Calculated properties

Q: What does MS-B86bl give for Nb5Fe(100) in Cmmm, #65 (t_film = 6.8 Å)?
A: The magnetization M is 0.23 Bohr magnetons per atom.

Q: What does r2SCAN give for zircon-type HoVO4(110) (t_film = 5.0 Å)?
A: The magnetization M is 0.67 Bohr magnetons per atom.

Q: What does HSE06 give for CoPt2Ni(110) in Pmm2, #25 (t_film = 4.3 Å) (remark: doubtful: the cells may be in different spin or electronic states, so their differences needn't come from the stated change)?
A: The magnetization M is 1.06 Bohr magnetons per atom.

Task: estimate the r2SCAN+SOC result for Ca3Co4Ga2 in C2/m.
Answer: magnetization M 0.44 Bohr magnetons per atom

Task: estimate the r2SCAN result for Ir3Ni(11-20) in P-6m2, #187 (t_film = 5.4 Å) (remark: doubtful).
Answer: magnetization M 0.20 Bohr magnetons per atom

Task: estimate the HSE06 result for FeCoPt2 in Cm, #8.
Answer: magnetization M 1.54 Bohr magnetons per atom

Task: estimate the LDA result for L12 Fe3Pt(311) in Pm-3m, #221 (t_film = 6.6 Å).
Answer: magnetization M 2.22 Bohr magnetons per atom

Q: What does BEEF-vdW give for Ba2NiN2 in I4/mmm, #139?
A: The magnetization M is 0.40 Bohr magnetons per atom.

Task: estimate the r2SCAN+rVV10 result for Mg3MnO4(100) in I4/mmm, #139 (t_film = 6.4 Å) (remark: not the ground state).
Answer: magnetization M 0.62 Bohr magnetons per atom

Task: estimate the vdW-DF2 result for Sc3CoIn2(110) in P4/mmm, #123 (t_film = 9.0 Å).
Answer: magnetization M 0.00 Bohr magnetons per atom

Q: What does HSE06 give for CrAl4 in I4/m, #87?
A: The magnetization M is 0.13 Bohr magnetons per atom.

Task: estimate the PBEsol result for MnFe2Ni3 in C2/m, #12 (remark: doubtful).
Answer: magnetization M 0.48 Bohr magnetons per atom

Task: estimate the rVV10 result for a 2D form of CrGe2F6 in P-1, #2 (thickness of 2 layers).
Answer: magnetization M 0.44 Bohr magnetons per atom

Q: What does PBEsol give for the (100) surface of TiNbMoCo in Imm2 (6.4 Å film)?
A: The magnetization M is 0.18 Bohr magnetons per atom.

Q: What does r2SCAN give for a (001)-cut slab of GdP (thickness ≈ 8 Å)?
A: The magnetization M is 3.50 Bohr magnetons per atom.

Task: estimate the PBEsol result for Mn3P in Cmcm, #63 (remark: not the ground state).
Answer: magnetization M 0.34 Bohr magnetons per atom

Task: estimate the HSE06 result for a (110)-cut slab of K2CuO2 (thickness ≈ 11 Å, indices referred to the ordered cell).
Answer: magnetization M 0.20 Bohr magnetons per atom

Task: estimate the PBEsol result for Fe7Ni3(100) in C2/m, #12 (t_film = 6.3 Å).
Answer: magnetization M 2.05 Bohr magnetons per atom

Task: estimate the r2SCAN result for Ti4Co16Cu3Ni in P-43m, #215 (remark: doubtful).
Answer: magnetization M 0.95 Bohr magnetons per atom

Q: What does HISS give for a (001)-cut slab of Co2Pt (thickness ≈ 11 Å) (remark: doubtful: the run may have ended in a false, metastable or unconverged electronic or spin state)?
A: The magnetization M is 1.46 Bohr magnetons per atom.

Q: What does HSE06 give for a (110)-cut slab of Ti4CuZn (thickness ≈ 10 Å, Ag substituted for the outermost Cu)?
A: The magnetization M is 0.41 Bohr magnetons per atom.

Q: What does HISS give for the (010) surface of Fe3Si4 in C2/m (7.2 Å film)?
A: The magnetization M is 1.09 Bohr magnetons per atom.

Q: What does r2SCAN+rVV10 give for Pt2PdNi4(11-20) in R3m, #160 (t_film = 4.0 Å)?
A: The magnetization M is 0.76 Bohr magnetons per atom.

Task: estimate the HSE06 result for CoPt8(100) in I4/mmm, #139 (t_film = 12.4 Å).
Answer: magnetization M 0.61 Bohr magnetons per atom

Q: What does r2SCAN+rVV10 give for the (100) surface of K2MnI5 in I4mm (12.5 Å film)?
A: The magnetization M is 0.50 Bohr magnetons per atom.

Q: What does HSE06 give for Ir2CoZn(110) in P4mm, #99 (t_film = 3.8 Å)?
A: The magnetization M is 0.96 Bohr magnetons per atom.

Task: estimate the r2SCAN result for Co2Cu5(100) in C2/m, #12 (t_film = 12.3 Å).
Answer: magnetization M 0.53 Bohr magnetons per atom

Q: What does HSE12s give for Ni8Sb in I4/mmm?
A: The magnetization M is 0.73 Bohr magnetons per atom.

Task: estimate the r2SCAN result for the (11-20) surface of MgInVCl6 in P312 (12.6 Å film).
Answer: magnetization M 0.22 Bohr magnetons per atom

Q: What does HSE06 give for the (110) surface of FeZn in P4/mmm (5.4 Å film) (remark: doubtful: the cells may be in different spin or electronic states, so their differences needn't come from the stated change)?
A: The magnetization M is 1.47 Bohr magnetons per atom.

Q: What does HSE06 give for PrSF in P4/nmm?
A: The magnetization M is 0.67 Bohr magnetons per atom.

Task: estimate the PBEsol result for ScCo2Zn in Cmcm, #63.
Answer: magnetization M 0.00 Bohr magnetons per atom